Simulation summary

1. ordered Ba₀.₅Ca₀.₅Au₅ (space group Pmmm, no. 47), neutral vacancy on the Au sublattice (VAu) (site 2 of 5), relative to the pure elements, supercell of 24 atoms: DFT-HSE06 (remark: doubtful: it includes the strain energy of another functional's geometry) ΔEf 0.83 eV
2. YRhAu₂ (space group I4̄m2, no. 119), neutral Xe interstitial (Xeᵢ), relative to the pure elements, supercell of 32 atoms: r2SCAN+D3(BJ) (remark: doubtful: it includes the strain energy of another functional's geometry) ΔEf 7.32 eV